BaNi4Ga6 (P-6m2), neutral H interstitial, 33-atom cell, from the pure elements
functional: DFT (PBEsol)
remark: doubtful: a label or description may not fit the structure that was computed
formation energy: 0.0 eV

orthorhombic Al3Nb12Ti (Pmmm, #47), neutral Al antisite on the Nb site (AlNb) (site 4 of 5), 32-atom cell
functional: r2SCAN meta-GGA
DOS within ~0.4 eV of EF: 0.970 states/eV per atom

Al3PAs2 (P63mc), (10-10) surface, 6.9 Å film
functional: r2SCAN meta-GGA
E_vac − E_CBM: 3.7 eV

trigonal MoZrS2Te2 (P3m1, #156), neutral S vacancy defect (VS) (next to 3 Mo), 24-atom cell, from the pure elements
functional: DFT-LDA
remark: doubtful: it includes the strain energy of another functional's geometry
formation energy: 4.0 eV